DFT results

[r²SCAN+rVV10] α-cristobalite SiO2(101) at a single-silanol coverage of 4.9 groups/nm², etch step (*NH)(*O)2SiF + HCl(g) → (*NH)(*O)SiClF + *OH (HCl breaking the Si-O back bond; NH in place of one of the site's O neighbours), 1.63 nm² cell: energy of the highest occupied state of the initial slab, referenced to vacuum = -7.45 eV, vacuum-aligned LUMO level of the starting slab = -1.46 eV, difference in outward supercell dipole between the transition state and the starting surface (TS minus surface) = -0.31 e Å
[r²SCAN+rVV10] NH2/NH-terminated β-Si3N4(0001) (6.0 and 6.0 nm⁻², respectively), reaction N-H* + N-Ti(NMe2)3* → (N)2Ti(NMe2)2* + HNMe2 (later ligand exchange; following N-H* + Ti(NMe2)4 → N-Ti(NMe2)3* + HNMe2; the grafted Ti is bonded to one NH of the surface), 1.50 nm² cell (remark: may be largely strain): vacuum-aligned highest occupied eigenvalue of the slab in the final state without any gas-phase product = -4.40 eV, lowest unoccupied energy level of the product slab with respect to vacuum, without any gaseous by-product = -1.60 eV, post-step minus pre-step surface dipole moment per cell (outward positive, any released gas excluded) = -0.16 e Å
[r²SCAN+rVV10] fluorinated bixbyite Y2O3(111), with 9.3 F per nm², etch step *YF2 + HCl(g) → *YF2-Cl + H (on 1 O) (HCl splitting its H-Cl bond), at a site with one Y that starts bonded to O at 2.20, O at 2.22, O at 2.28, O at 2.33, F at 2.29 and F at 2.38 Å, 1.94 nm² cell (remark: one edge is a state of the slab's back; the surface has many forms, and lower ones may exist): energy of the highest occupied state of the initial slab, referenced to vacuum = -5.62 eV, vacuum-aligned LUMO level of the starting slab = -2.05 eV
[r²SCAN+rVV10] a-Si2N2O (1.7 NH2 nm⁻², 3.4 OH nm⁻², 3.4 NH nm⁻²), etch step (*NH)2(*O)Si(OH) + HCl(g) → (*NH)2SiCl(OH) + *OH (HCl breaking the Si-O back bond), at the Si that starts bonded to O at 1.62, O at 1.66, N at 1.70 and N at 1.73 Å, whose 1.66 Å bond breaks, 1.18 nm² cell (remark: one patch of a glass that a learned potential made; one site of one small amorphous model; the surface is metastable, as it has a lower form): energy of the highest occupied state of the initial slab, referenced to vacuum = -5.58 eV, vacuum-aligned LUMO level of the starting slab = -1.15 eV
[r²SCAN+rVV10] clean In0.5Ga0.5As(110) surface, etch step *Ga + *AsH2 + HBr(g) → *Ga-Br + AsH3(g) (HBr turning AsH2 into AsH3, with its Br going to Ga; once the site has reacted with 2 HBr), 1.46 nm² cell (remark: its k-points omit Γ, so the gap may be too wide; the alloy is an ordered stand-in): energy of the highest occupied state of the initial slab, referenced to vacuum = -5.84 eV, vacuum-aligned LUMO level of the starting slab = -4.26 eV, vacuum-aligned highest occupied level of the product slab, free of gaseous products = -6.06 eV
[r²SCAN+rVV10] AlN(0001) covered with H, neutral Y atom on Al's site, H on three top atoms in four, 1.00 nm² cell (remark: includes a rearrangement of the surface; its k-points omit Γ, so the gap may be too wide): highest occupied level of the slab (with Y in the top atomic layer (a covered site), relative to vacuum) = -7.38 eV, lowest unoccupied level of the slab (with Y in the top atomic layer (a covered site), relative to vacuum) = -3.16 eV, highest occupied level of the slab (with Y in the top atomic layer (a threefold site), relative to vacuum) = -7.36 eV, lowest unoccupied level of the slab (with Y in the top atomic layer (a threefold site), relative to vacuum) = -3.10 eV
[r²SCAN+rVV10] 4H-SiC(0001):H (1 H per top Si), etch step (*C)3Si• + C2F6(g) → (*C)3SiF + CF3(CF2)(g) (the dangling bond taking F from C2F6), 0.98 nm² cell (remark: on the hexagonally stacked one of this polytype's two terraces): vacuum-aligned highest occupied level of the product slab, free of gaseous products = -6.31 eV, vacuum-aligned lowest unoccupied level of the product slab, free of gaseous products = -3.49 eV, post-reaction outward dipole of the simulation cell minus that of the pre-reaction surface (any gas-phase product excluded) = -0.10 e Å
[r²SCAN+rVV10] Si(100)-(2×1), with one F on each dimer atom, etch step (*Si)2(*SiF)SiF → the surface without it + SiF2(g) (SiF2 leaving, with its neighbour's F; doped with As; As in place of a subsurface Si, two bonds from the site), 1.18 nm² cell (remark: for the first to leave a perfect terrace; for very heavy doping, and the dopant's effect is uncertain by about 0.1 eV; its k-points omit Γ, so the gap may be too wide): vacuum-aligned highest occupied level of the product slab, free of gaseous products = -5.81 eV, vacuum-aligned lowest unoccupied level of the product slab, free of gaseous products = -5.62 eV
[r²SCAN+rVV10] AlN(000-1) covered with H, reaction AlCl3(g) + H* → AlCl2* + HCl(g) (exchange with a surface group; the molecule's Cl atom bonds to the surface group's H atom, and the rest of the molecule stays on the surface) at a surface N atom, H on three top atoms in four, 1.00 nm² cell (remark: its k-points omit Γ, so the gap may be too wide): energy of the slab's highest occupied state with respect to vacuum prior to reaction = -4.28 eV, E_LUMO − E_vac of the slab before reaction = -0.70 eV, vacuum-aligned highest occupied eigenvalue of the slab in the final state without any gas-phase product = -5.76 eV, lowest unoccupied energy level of the product slab with respect to vacuum, without any gaseous by-product = -1.61 eV
[r²SCAN+rVV10] amorphous InGaZnO4 with a surface OH density of 6.9 nm⁻², reaction O-H* + W(NtBu)2(NMe2)2 → O-W(NtBu)2(NMe2)* + HNMe2 (first ligand exchange), 1.16 nm² cell (remark: one patch of a glass that a learned potential made): energy of the slab's highest occupied state with respect to vacuum prior to reaction = -5.86 eV, E_LUMO − E_vac of the slab before reaction = -4.00 eV, vacuum-aligned highest occupied eigenvalue of the slab in the final state without any gas-phase product = -5.30 eV, lowest unoccupied energy level of the product slab with respect to vacuum, without any gaseous by-product = -3.69 eV
[r²SCAN+rVV10] hydroxylated α-Al2O3(0001) surface bearing 15.3 bridging OH per nm², reaction O-H* + Al(acac)3 → O-Al(acac)2* + Hacac (first ligand exchange), 1.37 nm² cell: energy of the slab's highest occupied state with respect to vacuum prior to reaction = -5.57 eV, E_LUMO − E_vac of the slab before reaction = -0.60 eV
[r²SCAN+rVV10] H-terminated Ge(111) (one H per surface Ge atom), etch step (*Ge)GeCl3 → *GeCl + GeCl2(g) (GeCl2 leaving; once the site has reacted with 2 HCl), 1.25 nm² cell (remark: its k-points omit Γ, so the gap may be too wide): energy of the highest occupied state of the initial slab, referenced to vacuum = -5.42 eV, vacuum-aligned LUMO level of the starting slab = -4.38 eV
[r²SCAN+rVV10] clean GaAs(110) surface, etch step *AsH2 + *AsH → *As + AsH3(g) (AsH3 forming from AsH2 and a neighbouring AsH; once the site has reacted with 3 HCl), 1.35 nm² cell (remark: its k-points omit Γ, so the gap may be too wide; the initial surface may have a lower form): energy of the highest occupied state of the initial slab, referenced to vacuum = -6.07 eV, vacuum-aligned LUMO level of the starting slab = -4.37 eV
[r²SCAN+rVV10] GaN(10-10) with each surface Ga terminated by one F and each surface N by one H, etch step *GaF + HF(g) → *GaF-F + H (on 1 N) (HF splitting its H-F bond), 0.99 nm² cell: energy of the highest occupied state of the initial slab, referenced to vacuum = -8.09 eV, vacuum-aligned LUMO level of the starting slab = -5.20 eV, μ_⊥(products adsorbed) − μ_⊥(initial surface) per cell, positive toward the vacuum = -0.05 e Å
[r²SCAN+rVV10] (100)-oriented Si0.5Ge0.5 with a 2×1 surface whose dimer atoms each carry one H, etch step (*Ge)(*Si)(*SiH)GeH + HCl(g) → (*Ge)(*SiH)GeHCl + *SiH (HCl breaking the Ge-Si back bond), at the Ge that starts bonded to H at 1.54, Si at 2.40, Si at 2.46 and Ge at 2.44 Å, whose 2.40 Å bond breaks, 1.22 nm² cell (remark: its k-points omit Γ, so the gap may be too wide; one random arrangement of the alloy): energy of the highest occupied state of the initial slab, referenced to vacuum = -5.06 eV, vacuum-aligned LUMO level of the starting slab = -3.38 eV, vacuum-aligned highest occupied level of the product slab, free of gaseous products = -5.39 eV, vacuum-aligned lowest unoccupied level of the product slab, free of gaseous products = -3.63 eV
[r²SCAN+rVV10] monoclinic ZrO2(001) carrying 7.5 bridging OH groups per nm², etch step HF(g) → F (on 1 Zr) + H (on 1 O) (HF splitting its H-F bond, starting over Zr and O), 1.07 nm² cell: energy of the highest occupied state of the initial slab, referenced to vacuum = -7.10 eV, vacuum-aligned LUMO level of the starting slab = -2.71 eV, μ_⊥(products adsorbed) − μ_⊥(initial surface) per cell, positive toward the vacuum = -0.03 e Å
[r²SCAN+rVV10] clean GaP(110), reaction As (adatom) + P (top layer) → As (top layer) + P (adatom) (incorporation of an adatom), 1.25 nm² cell (remark: its k-points omit Γ, so the gap may be too wide): highest occupied level of the slab (with As as an adatom, relative to vacuum) = -5.61 eV, lowest unoccupied level of the slab (with As as an adatom, relative to vacuum) = -4.63 eV, highest occupied level of the slab (with As in the top layer, and the P atom that it displaced as an adatom nearby, relative to vacuum) = -5.66 eV, lowest unoccupied level of the slab (with As in the top layer, and the P atom that it displaced as an adatom nearby, relative to vacuum) = -4.75 eV
[r²SCAN+rVV10] diamond(100)-(2×1), with one H on each dimer atom, etch step (*C)2(*CH)CH + HF(g) + HF(g) → (*C)2(*CH)CF + HF(g) + H2(g) (HF replacing H, with a second HF as the proton's relay), 1.01 nm² cell (remark: its k-points omit Γ, so the gap may be too wide): energy of the highest occupied state of the initial slab, referenced to vacuum = -4.66 eV, vacuum-aligned LUMO level of the starting slab = -0.30 eV, vacuum-aligned highest occupied level of the product slab, free of gaseous products = -4.96 eV, vacuum-aligned lowest unoccupied level of the product slab, free of gaseous products = -0.58 eV